{"compound": "amorphous InGaZnO4 of low density (5.53 g/cm³)", "system": "Ga atom (bonded to 4 O; 3.38 Å from the defect) at an O vacancy holding two H (charge 0; as two H on metals; the missing O was bonded to 1 Ga and 2 Zn; nearest metals Zn at 1.7 Å, Ga at 2.2 Å, Zn at 2.6 Å, Zn at 3.3 Å and Ga at 3.7 Å)", "method": "HSE06 on r2SCAN geometries", "remark": "such values missed their lab check; a learned potential made the glass; includes a lasting rearrangement of the glass; the sign means little, as η is near 1", "⁷¹Ga C_Q [MHz]": 17.6}
{"compound": "SiOCH, modeled as methylated amorphous SiO2 with 2.8 Si-CH3 and 1.4 OH per nm²", "system": "reaction OH* + BuPO3H2 → O2P(OH)Bu* + H2O (BuPO3H2 = butylphosphonic acid), 1.45 nm² cell", "method": "ωB97M-V//r2SCAN+rVV10", "remark": "not checked against measurements; one patch of a glass that a learned potential made; the slab may have a lower form", "energy of the adsorbed products relative to the separated reactants [eV]": -0.88, "energy of the separated products relative to the separated reactants [eV]": -0.37, "reaction energy from the separated reactants to the separated products, with the surface annealed [eV]": -0.53, "gaseous product desorption energy [eV]": 0.50}